First-principles data

short-circuited Pt(001)/PbTiO<sub>3</sub>(001)/Pt(001) capacitor with a tetragonal P4mm film, 17 cation planes thick, ending in TiO2, fcc Pt strained to fit the film, abrupt single-domain model, with Sn in place of all the outermost cations at its top interface, polarized toward the top interface | r2SCAN+rVV10 (remark: not checked against measurements; carriers spilled into the film in r2SCAN+rVV10, so barriers and fields reflect a pinned band edge, not the interface) | top-interface n-type SBH change from its stoichiometric value 2.17 eV
a shorted capacitor of polar (Pca21) Hf0.5Zr0.5O2 (111) between Ru(0001) electrodes, 6 cation planes thick, ordered alloy, hcp Ru strained to fit the film, abrupt single-domain model, polarization counted from cubic fluorite, with Ta in place of all the outermost cations and 1/2 O added for each outermost cation at its top interface, polarized toward the top interface | LDA on r2SCAN+rVV10 geometries (remark: not checked against measurements; the film became distorted at an interface) | top-interface n-type SBH change from its stoichiometric value -0.61 eV